Calculated properties

thallium cobalt fluoride TlCoF6 (space group R-3), Sc_Co, 1 in 4 / r2SCAN / unit cell dimension a: 5.148 Å / c-axis length: 14.47 Å / ⟨d_NN⟩ (dopant site, 6-fold coordination): 2.008 Å / ΔV/V (per-atom volumes): 3.145 %